First-principles data

## VWPt2 (space group Cmmm)
optB86b-vdW results
average DOS within approximately ±0.2 eV of the Fermi level: 0.868 states/eV per atom
mean Fermi velocity ⟨v_F⟩: 3.630 10⁵ m/s

## CaCu2P (space group #119)
HISS results
average DOS within approximately ±0.2 eV of the Fermi level: 0.441 states/eV per atom
mean Fermi velocity ⟨v_F⟩: 4.482 10⁵ m/s

## Pt2PdSi (space group Fmmm)
DFT-PBEsol results
average DOS within approximately ±0.2 eV of the Fermi level: 0.247 states/eV per atom

## ZrCuIn2 (space group #123)
WC results
average DOS within approximately ±0.2 eV of the Fermi level: 0.373 states/eV per atom
mean Fermi velocity ⟨v_F⟩: 5.814 10⁵ m/s

## Ti2Pt (space group I4/mmm)
DFT-PBEsol results
average DOS within approximately ±0.2 eV of the Fermi level: 0.602 states/eV per atom
mean Fermi velocity ⟨v_F⟩: 4.672 10⁵ m/s
Voigt–Reuss–Hill shear modulus: 79.19 GPa
polycrystalline Young's modulus (Hill): 206.7 GPa
elastic modulus C11: 259.5 GPa
elastic modulus C12: 145.1 GPa

## ZrSn2 (space group #70)
SCAN results
average DOS within approximately ±0.2 eV of the Fermi level: 0.334 states/eV per atom

## CaAu5 (space group #216)
HSE12s results
average DOS within approximately ±0.2 eV of the Fermi level: 0.284 states/eV per atom

## Ba2Ag3Ga (space group #25)
BEEF-vdW results
average DOS within approximately ±0.2 eV of the Fermi level: 0.651 states/eV per atom

## VPtGa (space group #189)
BEEF-vdW results
average DOS within approximately ±0.2 eV of the Fermi level: 0.988 states/eV per atom
DOS spin polarization near E_F: 33.11 %
highest spin magnetic moment among all atomic sites: 0.607 μB

## famatinite-type Cu3AsSe4, +4.5% [110]/[001] shear strain
DFT-PBEsol results
average DOS within approximately ±0.2 eV of the Fermi level: 0.349 states/eV per atom
energy difference ΔE with respect to the unstrained lattice: 4.477 meV atom⁻¹
σ_shear: 1.476 GPa

## Ta6AlSn (space group #200)
DFT-r2SCAN results
average DOS within approximately ±0.2 eV of the Fermi level: 1.255 states/eV per atom

## ScSnN (space group #187)
DFT-PBEsol results
average DOS within approximately ±0.2 eV of the Fermi level: 0.258 states/eV per atom

## Y2AgGa (space group #123), with the lattice vectors of Y2CuGa
PBEsol+SOC results
average DOS within approximately ±0.2 eV of the Fermi level: 0.711 states/eV per atom
mean Fermi velocity ⟨v_F⟩: 3.349 10⁵ m/s

## AgInSn2 (space group #25)
v2-sregTM results
remark: doubtful
average DOS within approximately ±0.2 eV of the Fermi level: 0.381 states/eV per atom

## ScCoFeGe2 (space group I-4m2), -1.5% biaxial strain in the (001) plane
DFT-HSE06 results
average DOS within approximately ±0.2 eV of the Fermi level: 0.330 states/eV per atom
energy difference ΔE with respect to the unstrained lattice: 5.896 meV atom⁻¹
average in-plane normal stress (+ tensile, − compressive): -4.279 GPa

## In3Te4 (space group #166), +1.5% strain along [1-100], no Poisson relaxation
r2SCAN+D3(BJ) results
average DOS within approximately ±0.2 eV of the Fermi level: 0.205 states/eV per atom
energy difference ΔE with respect to the unstrained lattice: 1.573 meV atom⁻¹
uniaxial stress σ (positive in tension): 1.008 GPa

## BaVNiSb2 (space group #119)
DFT-PBEsol results
average DOS within approximately ±0.2 eV of the Fermi level: 0.598 states/eV per atom
DOS spin polarization near E_F: 49.55 %
Voigt–Reuss–Hill shear modulus: 24.17 GPa
polycrystalline Young's modulus (Hill): 63.55 GPa
elastic modulus C11: 98.27 GPa
elastic modulus C12: 37.18 GPa

## ScAuCu (space group Cmcm), on the lattice of ScNiCu
LDA (VWN) results
average DOS within approximately ±0.2 eV of the Fermi level: 0.494 states/eV per atom

## L11 PtAg (space group #166)
PBEsol+SOC results
average DOS within approximately ±0.2 eV of the Fermi level: 0.450 states/eV per atom

## Y2SiS (space group #123)
DFT-PBEsol results
average DOS within approximately ±0.2 eV of the Fermi level: 0.204 states/eV per atom
mean Fermi velocity ⟨v_F⟩: 5.735 10⁵ m/s
Voigt–Reuss–Hill shear modulus: 51.82 GPa
polycrystalline Young's modulus (Hill): 128.9 GPa
elastic modulus C11: 140.0 GPa
elastic modulus C12: 85.87 GPa

## ScCo4Zn (space group #216), +4.5% strain along [111], no Poisson relaxation
DFT-PBEsol results
average DOS within approximately ±0.2 eV of the Fermi level: 1.252 states/eV per atom
DOS spin polarization near E_F: -66.70 %
highest spin magnetic moment among all atomic sites: 1.363 μB
energy difference ΔE with respect to the unstrained lattice: 17.41 meV atom⁻¹
uniaxial stress σ (positive in tension): 9.827 GPa

## Ta2Ge (space group #139)
DFT-PBEsol results
average DOS within approximately ±0.2 eV of the Fermi level: 0.485 states/eV per atom
mean Fermi velocity ⟨v_F⟩: 5.371 10⁵ m/s

## MgYAu2 (space group #225)
vdW-DF-C09 results
average DOS within approximately ±0.2 eV of the Fermi level: 0.558 states/eV per atom
mean Fermi velocity ⟨v_F⟩: 7.040 10⁵ m/s

## ScAgPb (space group #216)
DFT-r2SCAN results
average DOS within approximately ±0.2 eV of the Fermi level: 0.139 states/eV per atom

## Cu2As (space group #129)
DFT-PBEsol results
average DOS within approximately ±0.2 eV of the Fermi level: 0.326 states/eV per atom
intraband plasma frequency ω_p (isotropic average): 6.326 eV
intraband plasma frequency ω_p (E ∥ ab): 6.695 eV
c-axis unscreened plasma energy: 5.512 eV
direction-averaged ρλ: 10.26 10⁻¹⁶ Ω m²
in-plane ρλ product: 9.467 10⁻¹⁶ Ω m²

## TaW3Mo4 (space group Pmmm), -1.5% biaxial strain in the (100) plane
AM05 results
average DOS within approximately ±0.2 eV of the Fermi level: 0.507 states/eV per atom

## ScAu2AgGa2 (space group #164)
DFT-HSE06 results
average DOS within approximately ±0.2 eV of the Fermi level: 0.398 states/eV per atom

## TiNiSi (space group #186)
DFT-PBEsol results
average DOS within approximately ±0.2 eV of the Fermi level: 0.321 states/eV per atom
Voigt–Reuss–Hill shear modulus: 106.0 GPa
polycrystalline Young's modulus (Hill): 264.6 GPa
elastic modulus C11: 342.3 GPa
elastic modulus C12: 129.2 GPa
elastic modulus C13: 102.7 GPa

## NiAs-type titanium arsenide, +4.5% [11-20]/[1-100] shear strain
DFT-HSE06 results
average DOS within approximately ±0.2 eV of the Fermi level: 0.579 states/eV per atom
mean Fermi velocity ⟨v_F⟩: 3.129 10⁵ m/s

## In4Se2S (space group #166), P = 1.5 GPa
r2SCAN+rVV10 results
average DOS within approximately ±0.2 eV of the Fermi level: 0.396 states/eV per atom

## YCuGa5 (space group #123)
DFT-HSE06 results
average DOS within approximately ±0.2 eV of the Fermi level: 0.309 states/eV per atom

## Ca3MgN (space group #221), with the lattice vectors of Sr3MgN
WC results
average DOS within approximately ±0.2 eV of the Fermi level: 0.725 states/eV per atom